DFT-PBEsol run on AlAuSc (P-62c, #190), r2SCAN-relaxed structure finished: Sharvin conductance per unit area through the (0001) plane = 0.378 ×10¹⁵ S/m², Sharvin conductance per unit area through the (10-10) plane = 0.193 ×10¹⁵ S/m², Sharvin conductance per unit area through the (11-20) plane = 0.187 ×10¹⁵ S/m², Sharvin conductance per unit area through the (10-11) plane = 0.319 ×10¹⁵ S/m²